Calculated properties

At the TASK level, MoPt2-type WPt2 (remark: not checked against measurements) shows a G/A (ballistic) across (001) of 0.510 ×10¹⁵ S/m², a G/A (ballistic) across (100) of 1.19 ×10¹⁵ S/m², a G/A (ballistic) across (010) of 0.739 ×10¹⁵ S/m², a G/A (ballistic) across (110) of 1.05 ×10¹⁵ S/m², a G/A (ballistic) across (101) of 1.15 ×10¹⁵ S/m² and a G/A (ballistic) across (011) of 0.700 ×10¹⁵ S/m².
At the GGA-PBEsol level, orthorhombic MoCo2B4 [Immm] (remark: not checked against measurements) shows a G/A (ballistic) across (001) of 0.396 ×10¹⁵ S/m², a G/A (ballistic) across (100) of 0.524 ×10¹⁵ S/m², a G/A (ballistic) across (010) of 0.594 ×10¹⁵ S/m², a G/A (ballistic) across (110) of 0.577 ×10¹⁵ S/m², a G/A (ballistic) across (101) of 0.520 ×10¹⁵ S/m² and a G/A (ballistic) across (011) of 0.584 ×10¹⁵ S/m².
At the GGA-PBEsol level, orthorhombic Pd2In [Pnma] (remark: not checked against measurements) shows a G/A (ballistic) across (111) of 0.590 ×10¹⁵ S/m² and a direction-averaged specific Sharvin conductance of 0.584 ×10¹⁵ S/m².
At the HSE06 level, orthorhombic Ca2Pt2Cd [Immm] (remark: not checked against measurements) shows a G/A (ballistic) across (111) of 0.553 ×10¹⁵ S/m² and a direction-averaged specific Sharvin conductance of 0.512 ×10¹⁵ S/m².
At the r2SCAN + SOC level, orthorhombic Sc3OsC4 [Immm] (remark: not checked against measurements; the lattice has imaginary phonons at 295 K in one or more functionals) shows a G/A (ballistic) across (111) of 0.437 ×10¹⁵ S/m² and a direction-averaged specific Sharvin conductance of 0.402 ×10¹⁵ S/m².